Task: estimate the r2SCAN+rVV10 result for adsorbed TaCl5 on bare amorphous InGaZnO4 (not dissociated, surface concentration 0.86E14 cm-2) (remark: partly dissociated, with a bond stretched by over 18%; one small patch, and a learned potential made the glass; a bond of the surface opens).
Answer: surface deformation energy 3.73 eV, adsorbate distortion energy 2.76 eV, interaction energy (E_int) of the distorted fragments, adsorbate and surface -10.11 eV, Ec^nl contribution to E_ads -0.40 eV, ΔZPVE upon adsorption 0.03 eV and highest harmonic vibrational frequency of the adsorbate 409 1/cm

Q: What does ωB97X-D3(BJ) give for gaseous Fe(CO)4(OH2) (name: aquatetracarbonyliron)?
A: The largest C–Fe–O bond angle is 180 °.

Q: What does HSE06 ΔSCF on r2SCAN+rVV10 geometries give for a C atom (in C2H5S; bonded to 3 H and C) of reacted EtSH (split into C2H5S (on N and Si) and H (on Si)) on pristine (0001) facet of β-phase Si3N4 (adsorbed at an areal density of 0.67/nm²) (remark: its lab check passed, but had no case like this; the surface is metastable, as it has a lower form; other products may be lower)?
A: The binding energy Eb of the carbon 1s level with respect to the vacuum level of the surface without adsorbates (calibrated to one measured line) is 290.79 eV.

Q: What does HSE06 on r2SCAN+rVV10 geometries give for α-PbO2-structured TiO2 with 1 Ti replaced by In and 1 O replaced by Cl in a cell of 8 formula units (most favorable arrangement found, no external stress) (remark: the same calculation in r2SCAN+rVV10 missed its lab check; these methods wrongly put other TiO2 phases below rutile; the α-PbO2-type cell's phonons weren't tested)?
A: The total-energy difference (this phase minus rutile) is 52.5 meV per formula unit.

Q: What does ωB97M-V/SMD//B3LYP-D4 with no outer waters give for [CrF(OH)2(H2O)3](aq) (octahedral quartet, three unpaired electrons)?
A: The HOMO energy is -9.505 eV, the LUMO energy level (E_LUMO, potentially a diffuse state) is 0.598 eV, the continuum solvation free energy ΔG_solv is -157.4 kJ mol⁻¹ and the molecular electric dipole moment is 3.29 D.

Task: estimate the rev-vdW-DF2//r2SCAN+rVV10 result for adsorbed H2O on bare amorphous HfO2 (not dissociated, surface concentration 0.84E14 cm-2) (remark: not checked against measurements; one small patch, and a learned potential made the glass; at best metastable, as a reacted form is lower in r2SCAN+rVV10).
Answer: ΔE_ads (negative means binding) -1.58 eV

Task: estimate the r²SCAN result for Si3Ge (P-4m2) at a substitutional N doping level of 1.5×10²¹/cm³ (12.5% of Ge positions) (ordered alloy, periodic array of neutral dopants, at the undoped r2SCAN lattice, site symmetry m, no spin-orbit coupling) (remark: not checked against measurements; another form is close in energy, and other methods may prefer it).
Answer: total magnetization per dopant atom 1 Bohr magnetons, N magnetic moment 0.06 Bohr magnetons and magnetic moment on the atoms neighboring N 0.23 Bohr magnetons

Task: estimate the r2SCAN-D4/SMD//B3LYP-D4 result for the reaction H2O2 + Si(GeH3)(OSiH3)3 → H2O + Si(OGeH3)(OSiH3)3 in aqueous solution (undissociated species, c = 1 mol/L, pure H2O as implicit solvent only) (remark: checked against only a few measurements).
Answer: reaction Gibbs energy ΔrG at 25 °C -466.6 kJ mol⁻¹